Calculated properties

* monoclinic PbI2Cl2 (C2/c): the RPA on a reaction (on r2SCAN's orbitals) energy to give off solid I by the RPA -0.85 eV per I atom
* half-Heusler ZrPtSn: r2SCAN shear modulus 70 GPa, Young's modulus 182 GPa
* CsTa(PO4)2 (P-3): r2SCAN+rVV10 net magnetic moment 0.00 μB per atom
* cubic Ti3ON3(100) surface (I-43m): r2SCAN surface energy 1.08 J/m²
* rhombohedral ordered Hg0.2Cd0.8S (R3m): r2SCAN mass that the first step gives off as S 4.0 %
* C6H5N3 (P21/m): HSE06 calculated band gap 3.74 eV
* orthorhombic Cd3TeS2 (Fdd2): HSE06 net magnetic moment 0.00 μB per atom
* rhombohedral Rb6Na2MnW6O24·12H2O (R-3m): r2SCAN+U+rVV10 (remark: the magnetic order is undecided) net magnetic moment 0.04 μB per atom
* orthorhombic cobalt(II) chromate(011) surface (Cmcm): r2SCAN surface energy 0.49 J/m²
* orthorhombic MnCoAs(100) surface (Pnma), another cut: r2SCAN surface energy 1.27 J/m²
* delafossite silver indium oxide: r2SCAN net magnetic moment 0.00 μB per atom
* orthorhombic MgSb2Se4(010) surface (Cmc21): r2SCAN+rVV10 surface energy 0.40 J/m²